ferroelectric orthorhombic zirconia, silicon-for-zirconium substitution (Si_Zr) by HSE06 hybrid DFT => E(−/2−) - E_VBM 4.90 eV, E_CBM - E(−/2−) 0.61 eV
lithium orthoborate (No. 14), cerium-for-lithium substitution (Ce_Li), site 4e at 0.01 0.23 0.48 by r²SCAN with HSE06 band edges (remark: further charges may be stable) => E(0/2−) - E_VBM 6.33 eV, E_CBM - E(0/2−) 0.94 eV
spinel ZnIn2O4 (Fd-3m), O vacancy by r²SCAN with HSE06 band edges (remark: further charges may be stable) => E(2+/+) - E_VBM 2.23 eV, E_CBM - E(2+/+) 0.72 eV, E(+/0) - E_VBM 2.55 eV, E_CBM - E(+/0) 0.40 eV
Bi3InSn2Se8 (No. 12), nitrogen-for-selenium substitution (N_Se), site 4i at 0.34 0 0.32 by r²SCAN+rVV10 with HSE06 band edges => E(0/−) - E_VBM 0.00 eV, E_CBM - E(0/−) 0.65 eV